Computed values

* HfSiO4 [I41/amd], Si on Hf's site next to a vacancy of O, charge +2, Cs symmetry, local vibrational mode: the 2nd highest of 5, mostly of atoms other than the defect's Si, in a phonon gap: PBEsol at r2SCAN's lattice (remark: its lab check passed, but had no case like this) harmonic mode frequency ω at a supercell size of 96 sites 817 1/cm
* TiSi(210) surface reaction CHNH₂* → CHNH* + H* (Si-terminated slab, cell edges b < c < a): r2SCAN+rVV10//rev-vdW-DF2 (remark: not checked against measurements) ΔE_rxn (species adsorbed separately) 0.32 eV